When the recoil ejection of In from the surface of bare bixbyite In2O3(111) (kick along the outward normal to the In atom, which has 5 In-O bonds to the surface and lies 0.87 Å below the highest atom, 1.78 nm² cell at 0 K, one trajectory after a recoil of 15.89 eV) is calculated with r2SCAN molecular dynamics, the mag. moment on the In (atomic spheres, 10.04 fs) is 0.00 μB, the mag. moment on the In (atomic spheres, 21.08 fs) is 0.00 μB, the mag. moment on the In (atomic spheres, 33.02 fs) is 0.00 μB, the mag. moment on the In (atomic spheres, 44.04 fs) is 0.17 μB, the mag. moment on the In (atomic spheres, 58.98 fs) is 0.17 μB and the mag. moment on the In (atomic spheres, 72.82 fs) is 0.00 μB.